We ran MS-PBEl on a (110) slab of Sn4AuSb (C2/c, monoclinic) (11.4 Å thick layer) (remark: doubtful: it includes the strain energy of another functional's geometry) and found that its surface energy per unit area is 0.31 J/m2. When a (100) slab of AlGa2LaMg (I-4m2, tetragonal) (8.6 Å thick layer) is calculated with MACE-MPA-0 (machine-learned potential), the surface energy per unit area is 0.96 J/m2.